{"formula": "Sr3Ga2O6", "sg": "R-3", "xc": "DFT-r2SCAN", "V/N [Å³ per atom]": 16.2}
{"formula": "ordered VTe0.0625Se0.9375", "sg": "Fmm2", "xc": "DFT-r2SCAN", "largest local moment [μ_B]": 2.40, "μ_0M_s [T]": 0.00, "energetic preference for ferromagnetism over the lowest-lying alternative ordering [meV per magnetic atom]": -227}
{"formula": "CuAu-ordered Ga2SbAs", "sg": "P-4m2", "xc": "r2SCAN+rVV10", "formation energy [eV/atom]": -0.29}
{"formula": "Cu20TaO12(AsO4)7", "sg": "P1", "xc": "r2SCAN+U", "theoretical density [g cm⁻³]": 5.48, "decomposition energy ΔE_d (compound minus competing phases) [meV per atom]": 25}
{"formula": "Ba2BiInSe5", "sg": "Cmc21", "case": "neutral Se monovacancy", "xc": "r2SCAN+rVV10", "total magnetic moment change ΔM upon vacancy formation [μ_B]": 0.00}
{"formula": "CdGaSbSe", "sg": "R3m", "xc": "r2SCAN+rVV10", "total magnetic moment per atom [μ_B/atom]": 0.00}
{"formula": "BiScO4", "sg": "P2/c", "case": "(101) surface", "xc": "DFT-r2SCAN", "surface energy σ [J/m2]": 1.05}
{"formula": "(013)-oriented TaAl2 surface", "sg": "Pnma", "xc": "DFT-r2SCAN", "surface energy σ [J/m2]": 1.61}
{"formula": "(112)-oriented CaSm2FeS5 surface", "sg": "I4/mcm", "xc": "DFT-r2SCAN", "surface energy σ [J/m2]": 0.50}
{"formula": "Bi2SeS2", "sg": "R-3m", "xc": "DFT-HSE06", "calculated electronic band gap [eV]": 1.51}
{"formula": "NaBaSn", "sg": "Imm2", "case": "Cu interstitial", "xc": "the study of a defect (r2SCAN, against HSE06's band edges)", "energy of formation of the defect with the Fermi energy at the gap centre, in the growth limit that favours it [eV]": 0.68, "interstitial formation energy at mid-gap (elemental reference) [eV]": 0.68}
{"formula": "NiC2O4", "sg": "P21/c", "xc": "r2SCAN+U", "B_0 [GPa]": 69}
{"formula": "Zr3Pt4", "sg": "R-3", "xc": "DFT-r2SCAN", "H adsorption energy (r2SCAN) [eV]": -0.63}
{"formula": "(001)-oriented Cu2NiO3 surface", "sg": "Pmmn", "xc": "DFT-r2SCAN", "DFT-r2SCAN H2O adsorption energy [eV]": -0.75, "DFT-r2SCAN NH3 adsorption energy [eV]": -1.04, "H2O adsorption energy minus NH3 adsorption energy with the r2SCAN meta-GGA functional [eV]": 0.288}
{"formula": "(010)-oriented Ag(NO3)2 surface", "sg": "C2/c", "xc": "r2SCAN+rVV10", "remark": "about 0.3 eV more on a face of like energy; a learned potential puts a cut that couldn't be used 0.08 J/m² lower", "EA (semi-local DFT) [eV]": 6.83, "IE (semilocal DFT) [eV]": 7.11}
{"formula": "Sr2GaBr", "sg": "Cmcm", "xc": "r2SCAN+rVV10", "largest local moment [μ_B]": 0.06, "μ_0M_s [T]": 0.03, "Fermi-level spin polarization magnitude [%]": 38}